DFT results

Cl-covered Si(111), reaction GeCl2(g) + Cl* → GeCl3* (insertion in a surface bond) at a surface Si atom, 1.15 nm² cell | r²SCAN+rVV10 (remark: so low a frequency is only rough) | lower limit on ν$_i$ of the TS imaginary mode 127 cm⁻¹
α-cristobalite SiO$_2$(101) with 4.9 single Si-OH groups per nm², reaction O-WCl4* + H2O → O-WCl3(OH)* + HCl (co-reactant's ligand exchange; following O-H* + WCl5 → O-WCl4* + HCl; the grafted W is bonded to one O and one OH of the surface), slab model with a 1.63 nm² lateral cell | r²SCAN+rVV10 (remark: the saddle may be that of another motion) | minimum possible magnitude of the imaginary frequency at the saddle point 79 cm⁻¹